Calculated properties

| Crystal | Symmetry | Case | Theory | Result |
|---|---|---|---|---|
| Ga$_4$Ti$_5$Hf | P4/m | in the unit cell of HfTi$_5$Si$_4$ | SCAN | D(E) averaged from about 0.2 eV below to about 0.2 eV above E$_F$ 1.171 states/eV per atom |
| C6H2Br2N2O | P212121 | at 1 GPa | PET-OMat-S+D3(BJ) (machine-learned potential) | minimum optical phonon frequency ω$_{min}$ at the Γ point (imaginary modes negative) 14.71 cm-1 |